Relaxed structures from a DFT study of (CH3)3CNH2 adsorbed on Mo(110) precovered with 2.3 (EtCp) per nm²

They can include metastable forms and reference structures, such as a clean host or a free molecule. Learned potentials proposed many of the starting structures, and made any amorphous part.

A slab (C32H47Mo100N), relaxed in rev-vdW-DF2 with the first 50 atoms held:
180
Lattice="13.6343 0 0 -4.5448 12.8545 0 0 0 27.5" pbc="T T F"
Mo 0 0 6
Mo 2.727 0 6
Mo 5.454 0 6
Mo 8.181 0 6
Mo 10.907 0 6
Mo -0.909 2.571 6
Mo 1.818 2.571 6
Mo 4.545 2.571 6
Mo 7.272 2.571 6
Mo 9.998 2.571 6
Mo -1.818 5.142 6
Mo 0.909 5.142 6
Mo 3.636 5.142 6
Mo 6.363 5.142 6
Mo 9.089 5.142 6
Mo -2.727 7.713 6
Mo 0 7.713 6
Mo 2.727 7.713 6
Mo 5.454 7.713 6
Mo 8.181 7.713 6
Mo -3.636 10.284 6
Mo -0.909 10.284 6
Mo 1.818 10.284 6
Mo 4.545 10.284 6
Mo 7.272 10.284 6
Mo 0.909 1.286 8.226
Mo 3.636 1.286 8.226
Mo 6.363 1.286 8.226
Mo 9.089 1.286 8.226
Mo 11.816 1.286 8.226
Mo 0 3.856 8.226
Mo 2.727 3.856 8.226
Mo 5.454 3.856 8.226
Mo 8.181 3.856 8.226
Mo 10.907 3.856 8.226
Mo -0.909 6.427 8.226
Mo 1.818 6.427 8.226
Mo 4.545 6.427 8.226
Mo 7.272 6.427 8.226
Mo 9.999 6.427 8.226
Mo -1.818 8.998 8.226
Mo 0.909 8.998 8.226
Mo 3.636 8.998 8.226
Mo 6.363 8.998 8.226
Mo 9.089 8.998 8.226
Mo -2.727 11.569 8.226
Mo 0 11.569 8.226
Mo 2.727 11.569 8.226
Mo 5.454 11.569 8.226
Mo 8.181 11.569 8.226
Mo 5.452 0.027 10.434
Mo 8.17 0.003 10.45
Mo -0.9 2.579 10.427
Mo 4.576 2.57 10.429
Mo 0.881 5.138 10.44
Mo 3.626 5.132 10.444
Mo 9.074 5.136 10.44
Mo 2.72 7.691 10.442
Mo -0.899 10.271 10.427
Mo 4.528 10.283 10.412
Mo 7.274 10.273 10.447
Mo 6.346 12.839 10.433
Mo 13.622 0.017 10.461
Mo 1.842 2.557 10.473
Mo 7.296 2.562 10.472
Mo 9.992 2.577 10.491
Mo 6.371 5.139 10.47
Mo 11.789 5.155 10.469
Mo 0 7.709 10.459
Mo 5.449 7.72 10.457
Mo 8.212 7.699 10.456
Mo 10.899 7.728 10.456
Mo -3.64 10.296 10.48
Mo 1.826 10.284 10.481
Mo -1.809 12.834 10.468
Mo 10.909 3.888 12.527
Mo 7.266 6.408 12.546
Mo 6.392 8.976 12.51
Mo 0.921 1.339 12.556
Mo 0.017 3.893 12.557
Mo 2.756 3.858 12.568
Mo 5.417 3.872 12.558
Mo 1.855 6.438 12.647
Mo -1.796 8.993 12.617
Mo -0.009 11.512 12.646
Mo -2.729 11.646 12.591
Mo 2.694 11.618 12.559
Mo 5.474 11.617 12.583
Mo 6.311 1.232 12.653
Mo 9.093 1.248 12.692
Mo 11.842 1.349 12.703
Mo 8.157 3.822 12.745
Mo -0.953 6.447 12.676
Mo 4.522 6.42 12.692
Mo 9.979 6.425 12.728
Mo 0.967 8.94 12.671
Mo 3.69 9.046 12.665
Mo 9.056 9.027 12.688
Mo 8.14 11.624 12.671
Mo 3.645 1.347 12.769
H 8.1 9.502 14.371
C 5.093 1.033 14.638
C 3.078 6.716 14.648
C 1.856 7.607 14.626
C 6.588 11.848 14.626
C -1.209 12.331 14.557
C 1.133 12.483 14.598
C 5.35 12.712 14.62
C 10.39 1.261 14.685
C -2.158 6.526 14.731
C 4.235 7.659 14.691
C -1.397 7.801 14.685
C 2.332 9.013 14.72
C 7.747 12.775 14.721
C 3.613 0.919 14.839
C 9.944 8.304 14.843
C -2.357 8.901 14.782
C 0.012 11.546 14.78
C 11.829 1.291 14.908
C 10.056 6.853 14.916
C 3.764 9.014 14.892
H -2.192 11.93 14.89
H 8.234 5.085 14.986
H 9.785 2.051 15.125
N 8.352 4.07 15.129
H 5.207 7.358 15.096
H 2.08 12.265 15.117
H 5.581 1.805 15.233
H -1.738 5.639 15.215
H -0.451 7.897 15.207
H 1.731 9.81 15.159
H 8.703 12.471 15.164
H 9.368 3.963 15.256
H 1.072 7.283 15.318
C 8.755 9.071 15.274
H 6.567 10.951 15.254
H 4.523 12.409 15.275
H 5.738 3.752 15.362
H 3.82 4.843 15.422
H -2.125 9.805 15.352
H 4.333 9.812 15.37
H 0.037 10.663 15.422
H -0.082 2.432 15.512
H 2.074 5.027 15.508
H 12.026 3.293 15.618
H 9.451 6.292 15.627
H 7.396 7.409 15.564
H 7.55 1.633 15.686
C 3.026 5.57 15.655
C 12.494 2.307 15.802
H 9.065 10.006 15.77
H 1.824 1.478 15.858
H 3.102 2.689 15.94
C 2.914 1.603 15.99
C 7.745 8.298 16.116
H 6.155 5.252 16.205
C 6.204 4.153 16.277
C 7.651 3.688 16.404
H 6.863 8.915 16.351
C 7.751 2.176 16.621
H 8.756 1.89 16.97
H 5.612 3.838 17.15
C 3.143 6.034 17.113
H 8.201 7.973 17.065
C 12.395 1.943 17.291
H 4.105 6.539 17.295
C 3.335 1.056 17.362
H 7.029 1.852 17.385
H 2.342 6.743 17.372
H -1.426 12.834 17.444
H 12.901 0.987 17.496
H 4.417 1.189 17.523
H 8.232 5.504 17.485
H 11.344 1.836 17.604
H 9.39 4.152 17.647
C 8.32 4.411 17.583
H 3.075 5.178 17.804
H -0.771 2.717 17.919
H 2.803 1.573 18.176
H 7.845 4.117 18.532

A slab (C32H47Mo100N), relaxed in rev-vdW-DF2 with the first 50 atoms held:
180
Lattice="13.6343 0 0 -4.5448 12.8545 0 0 0 27.5" pbc="T T F"
Mo 0 0 6
Mo 2.727 0 6
Mo 5.454 0 6
Mo 8.181 0 6
Mo 10.907 0 6
Mo -0.909 2.571 6
Mo 1.818 2.571 6
Mo 4.545 2.571 6
Mo 7.272 2.571 6
Mo 9.998 2.571 6
Mo -1.818 5.142 6
Mo 0.909 5.142 6
Mo 3.636 5.142 6
Mo 6.363 5.142 6
Mo 9.089 5.142 6
Mo -2.727 7.713 6
Mo 0 7.713 6
Mo 2.727 7.713 6
Mo 5.454 7.713 6
Mo 8.181 7.713 6
Mo -3.636 10.284 6
Mo -0.909 10.284 6
Mo 1.818 10.284 6
Mo 4.545 10.284 6
Mo 7.272 10.284 6
Mo 0.909 1.286 8.226
Mo 3.636 1.286 8.226
Mo 6.363 1.286 8.226
Mo 9.089 1.286 8.226
Mo 11.816 1.286 8.226
Mo 0 3.856 8.226
Mo 2.727 3.856 8.226
Mo 5.454 3.856 8.226
Mo 8.181 3.856 8.226
Mo 10.907 3.856 8.226
Mo -0.909 6.427 8.226
Mo 1.818 6.427 8.226
Mo 4.545 6.427 8.226
Mo 7.272 6.427 8.226
Mo 9.999 6.427 8.226
Mo -1.818 8.998 8.226
Mo 0.909 8.998 8.226
Mo 3.636 8.998 8.226
Mo 6.363 8.998 8.226
Mo 9.089 8.998 8.226
Mo -2.727 11.569 8.226
Mo 0 11.569 8.226
Mo 2.727 11.569 8.226
Mo 5.454 11.569 8.226
Mo 8.181 11.569 8.226
Mo 0.009 0.009 10.426
Mo 5.474 0.015 10.444
Mo 4.525 2.568 10.445
Mo 7.257 2.603 10.449
Mo 9.992 2.563 10.441
Mo 3.639 5.111 10.443
Mo -1.806 5.164 10.444
Mo 0.02 7.722 10.425
Mo 5.461 7.707 10.402
Mo -0.917 10.272 10.444
Mo 7.259 10.264 10.444
Mo 1.81 2.562 10.469
Mo 12.71 2.584 10.477
Mo 0.923 5.142 10.457
Mo 9.112 5.128 10.476
Mo 6.362 5.16 10.465
Mo -2.734 7.73 10.467
Mo 2.74 7.698 10.461
Mo 8.198 7.691 10.466
Mo 1.801 10.295 10.457
Mo 4.52 10.286 10.46
Mo 9.974 10.295 10.476
Mo -1.804 12.835 10.472
Mo 6.386 12.838 10.474
Mo 3.657 12.853 10.458
Mo 9.115 1.267 12.541
Mo 11.829 1.281 12.543
Mo 0.918 8.947 12.537
Mo -1.833 9.008 12.547
Mo -2.742 11.568 12.544
Mo 6.345 1.241 12.608
Mo 0.926 1.297 12.556
Mo 8.175 3.808 12.572
Mo -0.898 6.397 12.606
Mo 1.828 6.399 12.589
Mo 7.287 6.371 12.59
Mo 4.563 6.519 12.642
Mo 3.598 9.028 12.568
Mo 6.371 9.032 12.576
Mo 3.676 1.232 12.679
Mo 5.468 3.843 12.712
Mo 10.88 3.831 12.731
Mo -0.023 3.882 12.714
Mo 2.766 3.887 12.656
Mo 10.038 6.435 12.722
Mo 9.038 8.968 12.715
Mo -0.019 11.512 12.707
Mo 5.465 11.531 12.718
Mo 2.721 11.597 12.715
Mo 8.216 11.604 12.724
C 3.329 5.437 14.495
C 6.459 0.093 14.637
C 5.22 0.948 14.646
C 3.959 4.052 14.623
C -0.758 5.251 14.643
C 5.68 5.673 14.553
C -1.956 6.168 14.644
C 7.438 9.245 14.627
C 6.225 10.142 14.622
C 4.07 0.022 14.73
C -1.303 3.866 14.72
C 10.486 5.289 14.74
C 8.613 10.145 14.728
C 1.435 11.542 14.719
C 6.737 11.532 14.725
C 5.416 4.239 14.809
C 4.42 6.441 14.756
C 10.886 3.901 14.945
H 6.626 6.105 14.943
C -0.01 11.51 14.918
C 8.181 11.522 14.929
H 8.234 2.87 14.996
H 2.393 5.639 15.042
H 3.191 9.001 15.069
H 3.115 0.34 15.165
H -0.734 3.047 15.175
H 3.471 3.269 15.216
H 9.54 5.648 15.163
H 7.41 8.339 15.242
H 9.56 9.812 15.173
H 5.365 9.852 15.231
H 2.046 10.748 15.16
H 6.14 12.334 15.176
H 7.301 0.409 15.262
H 5.215 1.837 15.279
H 0.088 5.533 15.281
H -1.908 7.078 15.252
H 5.989 3.674 15.549
H -1.781 10.46 15.515
H 10.491 1.918 15.647
H -0.304 9.497 15.589
H 13.08 0.642 15.667
H -3.669 12.455 15.652
C -0.711 10.504 15.795
C 10.213 2.955 15.912
H 1.376 3.09 15.888
C 4.333 7.367 15.946
H 2.184 7.809 15.906
C 8.88 12.467 15.87
C 8.696 3.08 15.987
H 5.275 7.935 16.011
C 3.154 8.331 15.954
H 8.384 4.087 16.304
H 1.246 1.623 16.596
N 1.778 2.497 16.625
H 8.272 2.357 16.702
H 10.633 3.143 16.922
H 4.295 6.744 16.864
H 3.159 8.964 16.856
H 1.908 5.158 17.203
C -0.574 10.84 17.287
C 8.629 12.098 17.34
H -1.001 11.831 17.508
H -0.324 4.039 17.586
H 3.423 4.319 17.626
H 0.485 10.858 17.589
H 8.989 11.08 17.554
H 7.553 12.13 17.572
C 2.374 4.466 17.924
H -1.094 10.096 17.91
C 1.628 3.13 17.954
H -4.49 12.788 18.026
H -0.407 2.42 18.328
C 0.153 3.37 18.32
H 3.339 2.028 18.715
H 2.349 4.949 18.912
H 1.779 1.211 18.982
C 2.282 2.191 18.972
H 0.053 3.83 19.316
H 2.224 2.609 19.988

A slab (C32H47Mo100N), relaxed in rev-vdW-DF2 with the first 50 atoms held:
180
Lattice="13.6343 0 0 -4.5448 12.8545 0 0 0 27.5" pbc="T T F"
Mo 0 0 6
Mo 2.727 0 6
Mo 5.454 0 6
Mo 8.181 0 6
Mo 10.907 0 6
Mo -0.909 2.571 6
Mo 1.818 2.571 6
Mo 4.545 2.571 6
Mo 7.272 2.571 6
Mo 9.998 2.571 6
Mo -1.818 5.142 6
Mo 0.909 5.142 6
Mo 3.636 5.142 6
Mo 6.363 5.142 6
Mo 9.089 5.142 6
Mo -2.727 7.713 6
Mo 0 7.713 6
Mo 2.727 7.713 6
Mo 5.454 7.713 6
Mo 8.181 7.713 6
Mo -3.636 10.284 6
Mo -0.909 10.284 6
Mo 1.818 10.284 6
Mo 4.545 10.284 6
Mo 7.272 10.284 6
Mo 0.909 1.286 8.226
Mo 3.636 1.286 8.226
Mo 6.363 1.286 8.226
Mo 9.089 1.286 8.226
Mo 11.816 1.286 8.226
Mo 0 3.856 8.226
Mo 2.727 3.856 8.226
Mo 5.454 3.856 8.226
Mo 8.181 3.856 8.226
Mo 10.907 3.856 8.226
Mo -0.909 6.427 8.226
Mo 1.818 6.427 8.226
Mo 4.545 6.427 8.226
Mo 7.272 6.427 8.226
Mo 9.999 6.427 8.226
Mo -1.818 8.998 8.226
Mo 0.909 8.998 8.226
Mo 3.636 8.998 8.226
Mo 6.363 8.998 8.226
Mo 9.089 8.998 8.226
Mo -2.727 11.569 8.226
Mo 0 11.569 8.226
Mo 2.727 11.569 8.226
Mo 5.454 11.569 8.226
Mo 8.181 11.569 8.226
Mo 0.008 0.01 10.425
Mo 5.474 0.015 10.444
Mo 4.523 2.568 10.448
Mo 9.991 2.565 10.44
Mo 3.639 5.112 10.444
Mo -1.806 5.164 10.444
Mo 0.021 7.722 10.424
Mo 5.461 7.706 10.407
Mo -0.916 10.271 10.441
Mo 7.258 10.264 10.447
Mo 8.201 0 10.457
Mo 1.81 2.561 10.469
Mo 7.253 2.603 10.452
Mo 12.711 2.585 10.476
Mo 0.923 5.142 10.458
Mo 9.11 5.128 10.478
Mo 6.361 5.16 10.465
Mo 2.741 7.698 10.459
Mo 8.197 7.692 10.47
Mo 10.9 7.73 10.466
Mo 1.803 10.294 10.455
Mo 4.523 10.285 10.461
Mo 9.975 10.294 10.473
Mo -1.804 12.834 10.47
Mo 6.383 12.84 10.471
Mo 9.114 1.266 12.539
Mo 11.825 1.284 12.539
Mo 0.921 8.944 12.535
Mo -1.835 9.007 12.545
Mo -2.741 11.566 12.537
Mo 6.34 1.237 12.612
Mo 0.927 1.299 12.554
Mo 8.173 3.808 12.572
Mo -0.899 6.399 12.604
Mo 1.828 6.398 12.592
Mo 7.284 6.374 12.593
Mo 4.561 6.512 12.642
Mo 3.6 9.028 12.566
Mo 6.377 9.039 12.59
Mo 3.676 1.227 12.678
Mo 5.467 3.847 12.72
Mo 10.884 3.831 12.727
Mo -0.022 3.884 12.712
Mo 2.765 3.893 12.665
Mo 10.039 6.435 12.724
Mo 9.041 8.974 12.714
Mo -0.016 11.505 12.701
Mo 5.464 11.532 12.717
Mo 2.724 11.597 12.713
Mo 8.214 11.611 12.709
C 3.303 5.417 14.533
C 6.451 0.085 14.637
C 5.2 0.927 14.645
C -0.765 5.27 14.645
C 5.662 5.636 14.555
C -1.976 6.169 14.638
C 7.486 9.29 14.628
C 6.257 10.169 14.631
C -1.287 3.88 14.728
C 3.927 4.033 14.654
C 10.475 5.275 14.738
C 8.646 10.211 14.727
C 1.442 11.528 14.714
C 6.751 11.565 14.729
C -0.483 12.838 14.73
C 5.389 4.207 14.823
C 4.406 6.414 14.757
C 10.9 3.894 14.944
H 6.615 6.055 14.94
C -0.001 11.477 14.913
C 8.194 11.579 14.927
H 8.269 2.776 14.95
H 2.378 5.618 15.097
H 3.219 9.001 15.055
H 2.064 10.741 15.15
H 3.095 0.277 15.155
H -0.697 3.075 15.182
H 3.429 3.252 15.239
H 9.525 5.623 15.168
H -1.938 7.082 15.243
H 7.48 8.378 15.235
H 9.605 9.894 15.152
H 6.141 12.364 15.167
H 7.286 0.409 15.266
H 5.193 1.813 15.281
H 0.078 5.563 15.279
H 5.407 9.87 15.25
H 13.096 0.743 15.543
H -0.277 9.445 15.531
H -1.759 10.399 15.502
H 10.531 1.899 15.631
H 5.975 3.64 15.552
H -3.65 12.575 15.555
C -0.688 10.444 15.771
C 8.906 12.583 15.798
C 10.229 2.929 15.895
C 8.71 3.032 15.941
C 4.348 7.362 15.931
H 2.206 7.828 15.913
C 3.181 8.339 15.946
H 5.295 7.928 15.959
H 8.382 4.048 16.206
H 9.907 7.902 16.616
H 8.285 2.328 16.675
H 3.205 8.981 16.842
H 10.628 3.12 16.913
H 4.323 6.758 16.864
H 7.066 7.138 17.168
N 7.804 6.435 17.29
C -0.535 10.732 17.272
C 8.704 12.317 17.297
H 8.725 8.967 17.418
H 10.346 5.588 17.501
H -0.979 11.704 17.533
C 9.47 8.173 17.589
H 0.527 10.758 17.56
H 9.113 11.335 17.581
H 7.634 12.325 17.557
H 7.336 5.616 17.696
H 0.119 0.23 17.904
H -1.033 9.956 17.874
C 8.818 6.95 18.24
H 10.263 8.583 18.233
C 9.861 5.85 18.452
H 9.393 4.94 18.864
H 10.634 6.181 19.161
H 7.425 8.129 19.437
C 8.189 7.35 19.585
H 7.705 6.482 20.061
H 8.945 7.743 20.284

A slab (C32H47Mo100N), relaxed in rev-vdW-DF2 with the first 50 atoms held:
180
Lattice="13.6343 0 0 -4.5448 12.8545 0 0 0 27.5" pbc="T T F"
Mo 0 0 6
Mo 2.727 0 6
Mo 5.454 0 6
Mo 8.181 0 6
Mo 10.907 0 6
Mo -0.909 2.571 6
Mo 1.818 2.571 6
Mo 4.545 2.571 6
Mo 7.272 2.571 6
Mo 9.998 2.571 6
Mo -1.818 5.142 6
Mo 0.909 5.142 6
Mo 3.636 5.142 6
Mo 6.363 5.142 6
Mo 9.089 5.142 6
Mo -2.727 7.713 6
Mo 0 7.713 6
Mo 2.727 7.713 6
Mo 5.454 7.713 6
Mo 8.181 7.713 6
Mo -3.636 10.284 6
Mo -0.909 10.284 6
Mo 1.818 10.284 6
Mo 4.545 10.284 6
Mo 7.272 10.284 6
Mo 0.909 1.286 8.226
Mo 3.636 1.286 8.226
Mo 6.363 1.286 8.226
Mo 9.089 1.286 8.226
Mo 11.816 1.286 8.226
Mo 0 3.856 8.226
Mo 2.727 3.856 8.226
Mo 5.454 3.856 8.226
Mo 8.181 3.856 8.226
Mo 10.907 3.856 8.226
Mo -0.909 6.427 8.226
Mo 1.818 6.427 8.226
Mo 4.545 6.427 8.226
Mo 7.272 6.427 8.226
Mo 9.999 6.427 8.226
Mo -1.818 8.998 8.226
Mo 0.909 8.998 8.226
Mo 3.636 8.998 8.226
Mo 6.363 8.998 8.226
Mo 9.089 8.998 8.226
Mo -2.727 11.569 8.226
Mo 0 11.569 8.226
Mo 2.727 11.569 8.226
Mo 5.454 11.569 8.226
Mo 8.181 11.569 8.226
Mo 5.455 0.024 10.44
Mo -0.891 2.58 10.424
Mo 4.569 2.571 10.432
Mo 0.899 5.126 10.41
Mo 3.622 5.131 10.447
Mo 9.073 5.138 10.45
Mo 2.718 7.701 10.446
Mo 10.896 7.723 10.428
Mo -0.905 10.274 10.423
Mo 4.537 10.292 10.437
Mo 8.179 0.01 10.462
Mo 13.621 0.019 10.467
Mo 1.847 2.551 10.471
Mo 7.28 2.576 10.455
Mo 9.977 2.578 10.486
Mo 6.368 5.143 10.488
Mo 11.784 5.155 10.465
Mo -0.008 7.713 10.45
Mo 5.441 7.723 10.467
Mo 8.204 7.694 10.461
Mo 1.832 10.29 10.476
Mo 7.268 10.269 10.453
Mo 9.987 10.304 10.464
Mo -1.81 12.839 10.478
Mo 6.356 12.837 10.455
Mo -0.018 3.873 12.549
Mo 6.402 8.979 12.529
Mo 6.313 1.241 12.637
Mo 0.872 1.286 12.608
Mo 9.072 1.297 12.615
Mo 2.737 3.837 12.564
Mo 5.421 3.883 12.561
Mo 10.869 3.88 12.562
Mo -0.913 6.368 12.561
Mo 1.829 6.44 12.614
Mo 7.258 6.452 12.556
Mo -1.785 8.986 12.619
Mo -0.005 11.518 12.649
Mo -2.712 11.601 12.574
Mo 2.729 11.613 12.583
Mo 5.49 11.648 12.639
Mo 11.824 1.384 12.687
Mo 4.492 6.419 12.703
Mo 0.943 8.936 12.674
Mo 3.684 9.047 12.684
Mo 9.141 9.022 12.716
Mo 8.171 11.512 12.742
Mo 3.631 1.341 12.775
Mo 8.158 3.829 12.768
Mo 10.004 6.456 12.766
C 10.647 0.355 14.541
C 12.986 0.532 14.599
C 5.122 1.025 14.609
C -2.007 7.042 14.616
C 1.686 7.638 14.623
C 6.688 11.801 14.628
C -1.193 12.336 14.605
C 1.152 12.468 14.561
C 2.869 6.689 14.662
C 4.07 7.571 14.716
C -1.712 8.492 14.734
C 2.24 9.014 14.735
C -3.03 9.143 14.713
C 11.755 1.32 14.811
C 0.026 11.547 14.783
C 8.157 11.944 14.827
C 3.648 0.922 14.854
H -1.257 6.297 14.943
C 10.213 6.801 14.94
C 9.559 8.115 14.891
C 3.67 8.946 14.917
H 9.694 0.56 15.047
H 0.312 0.943 14.962
H -2.16 11.94 14.966
H -0.698 3.903 15.067
H 5.015 7.214 15.134
H 2.111 12.246 15.06
H 5.621 1.792 15.196
H 9.31 3.89 15.195
N 8.294 4.044 15.152
H 8.189 5.065 15.182
H 7.054 6.857 15.168
H 0.828 7.37 15.248
H 1.681 9.835 15.179
H -3.178 10.125 15.167
H 6.18 11.028 15.221
H 7.658 1.547 15.328
H 7.792 9.296 15.266
H 5.714 3.713 15.405
H 3.612 4.819 15.412
H -0.916 8.859 15.389
H 4.264 9.708 15.42
H 0.058 10.665 15.423
H 1.856 4.964 15.457
C 2.792 5.522 15.641
H 8.681 11.386 15.609
H 9.921 6.03 15.656
H 10.714 2.921 15.755
C 8.363 8.485 15.751
C 11.651 2.356 15.904
H 1.93 1.588 15.952
C 3.029 1.63 16.037
H 3.291 2.699 15.995
C -0.824 3.34 16.016
C 7.432 7.341 16.095
H 0.128 2.836 16.237
C 7.828 1.935 16.344
C 7.653 3.455 16.38
C 6.188 3.896 16.385
H 8.851 1.663 16.645
H 6.107 4.975 16.583
H 7.947 6.587 16.701
H 6.56 7.691 16.67
H 8.759 8.918 16.694
H -1.008 4.075 16.816
H 11.538 1.832 16.878
H 7.134 1.443 17.042
C 2.867 5.951 17.112
H 5.62 3.364 17.163
H 3.814 6.471 17.327
C 3.458 1.03 17.384
H 2.045 6.637 17.369
H 4.553 1.06 17.499
H -1.397 12.831 17.465
H 9.427 3.742 17.631
C 8.35 3.97 17.653
H 2.801 5.077 17.779
H 8.226 5.053 17.79
H 3.011 1.581 18.225
H 7.92 3.473 18.536

A slab (C32H47Mo100N), relaxed in rev-vdW-DF2 with the first 50 atoms held:
180
Lattice="13.6343 0 0 -4.5448 12.8545 0 0 0 27.5" pbc="T T F"
Mo 0 0 6
Mo 2.727 0 6
Mo 5.454 0 6
Mo 8.181 0 6
Mo 10.907 0 6
Mo -0.909 2.571 6
Mo 1.818 2.571 6
Mo 4.545 2.571 6
Mo 7.272 2.571 6
Mo 9.998 2.571 6
Mo -1.818 5.142 6
Mo 0.909 5.142 6
Mo 3.636 5.142 6
Mo 6.363 5.142 6
Mo 9.089 5.142 6
Mo -2.727 7.713 6
Mo 0 7.713 6
Mo 2.727 7.713 6
Mo 5.454 7.713 6
Mo 8.181 7.713 6
Mo -3.636 10.284 6
Mo -0.909 10.284 6
Mo 1.818 10.284 6
Mo 4.545 10.284 6
Mo 7.272 10.284 6
Mo 0.909 1.286 8.226
Mo 3.636 1.286 8.226
Mo 6.363 1.286 8.226
Mo 9.089 1.286 8.226
Mo 11.816 1.286 8.226
Mo 0 3.856 8.226
Mo 2.727 3.856 8.226
Mo 5.454 3.856 8.226
Mo 8.181 3.856 8.226
Mo 10.907 3.856 8.226
Mo -0.909 6.427 8.226
Mo 1.818 6.427 8.226
Mo 4.545 6.427 8.226
Mo 7.272 6.427 8.226
Mo 9.999 6.427 8.226
Mo -1.818 8.998 8.226
Mo 0.909 8.998 8.226
Mo 3.636 8.998 8.226
Mo 6.363 8.998 8.226
Mo 9.089 8.998 8.226
Mo -2.727 11.569 8.226
Mo 0 11.569 8.226
Mo 2.727 11.569 8.226
Mo 5.454 11.569 8.226
Mo 8.181 11.569 8.226
Mo 5.438 0.027 10.44
Mo -0.897 2.584 10.443
Mo 4.569 2.573 10.438
Mo 0.906 5.14 10.38
Mo 9.091 5.125 10.449
Mo 2.714 7.698 10.435
Mo 10.885 7.714 10.428
Mo -0.91 10.267 10.44
Mo 4.546 10.302 10.445
Mo 6.352 12.848 10.448
Mo 8.17 0.015 10.459
Mo 13.616 0.006 10.465
Mo 1.846 2.562 10.476
Mo 7.253 2.597 10.454
Mo 10.003 2.557 10.467
Mo 3.644 5.119 10.457
Mo 6.351 5.16 10.477
Mo 11.801 5.154 10.456
Mo -0.021 7.719 10.455
Mo 5.442 7.732 10.457
Mo 8.188 7.694 10.455
Mo -3.616 10.281 10.46
Mo 1.827 10.286 10.473
Mo 7.294 10.271 10.471
Mo -1.825 12.852 10.489
Mo 2.76 3.835 12.536
Mo -0.889 6.435 12.524
Mo 6.31 1.253 12.64
Mo 9.031 1.29 12.561
Mo 8.168 3.82 12.562
Mo -0.028 3.857 12.586
Mo 1.82 6.448 12.587
Mo 7.272 6.449 12.559
Mo 6.406 9.016 12.554
Mo -0.021 11.495 12.638
Mo 8.193 11.539 12.556
Mo -2.755 11.618 12.592
Mo 2.715 11.62 12.583
Mo 5.437 11.595 12.562
Mo 11.779 1.257 12.723
Mo 0.849 1.362 12.711
Mo 10.933 3.844 12.686
Mo 5.468 3.921 12.738
Mo 9.986 6.41 12.692
Mo 4.5 6.454 12.664
Mo 0.949 8.944 12.689
Mo -1.848 8.957 12.694
Mo 3.677 9.045 12.703
Mo 9.074 8.998 12.713
Mo 3.627 1.332 12.81
C 1.2 12.443 14.537
C 5.172 0.996 14.618
C 0.081 2.743 14.631
C -1.15 3.615 14.626
C 2.913 6.691 14.61
C -1.931 7.293 14.584
C 1.718 7.62 14.619
C -1.147 12.31 14.567
C -0.41 1.341 14.734
C 11.326 2.691 14.729
C 4.111 7.576 14.686
C 2.273 8.999 14.713
C 10.395 6.633 14.809
C 9.437 7.743 14.825
C 0.074 11.515 14.754
C 3.693 0.895 14.885
C 11.782 1.324 14.939
H -1.008 6.756 14.868
C -2.048 8.735 14.871
C 3.713 8.957 14.911
C 10.15 9.013 14.917
H -2.107 11.903 14.935
H 7.716 5.52 15.026
H 2.154 12.227 15.049
N 5.407 4.128 15.139
H 5.066 7.247 15.107
H 0.193 0.54 15.177
H 5.726 1.718 15.216
H 10.367 3.003 15.159
H 0.928 3.065 15.243
H -1.135 4.518 15.245
H 4.772 4.934 15.191
H 1.713 9.807 15.184
H 7.8 2.913 15.294
H 2.845 5.808 15.261
H 0.89 7.348 15.282
H 8.44 7.655 15.252
H -3.82 11.128 15.306
H 4.808 3.325 15.365
H 0.112 10.658 15.43
H 10.282 5.767 15.469
H -1.326 9.279 15.483
H 9.991 0.367 15.614
H 5.555 9.835 15.555
H 8.442 10.091 15.621
H 4.183 10.938 15.586
H 6.858 12.168 15.581
C 9.54 10.142 15.723
C 11.074 0.338 15.833
C 4.479 9.897 15.806
C 7.203 5.581 16.007
H 6.554 6.469 16.018
H 2.002 1.283 16.136
C 3.09 1.461 16.154
H 3.199 2.561 16.186
C 7.391 3.124 16.301
C 6.416 4.303 16.258
H 6.921 2.203 16.679
H 7.969 5.715 16.786
H 8.228 3.365 16.974
C 9.93 10.078 17.208
C 11.321 0.622 17.322
C 4.268 9.591 17.297
H -2.62 10.202 17.342
C 3.675 0.838 17.43
H -1.04 12.605 17.443
H 4.763 0.999 17.494
H 4.59 8.566 17.537
H 12.395 0.566 17.559
H 10.97 1.629 17.595
C 5.653 4.411 17.585
H 4.969 5.275 17.576
H 9.645 9.11 17.648
H 3.205 9.681 17.572
H 5.062 3.502 17.779
H 9.424 10.875 17.775
H 4.844 10.285 17.928
H 6.249 12.748 17.957
H 3.211 1.265 18.332
H 6.354 4.543 18.423
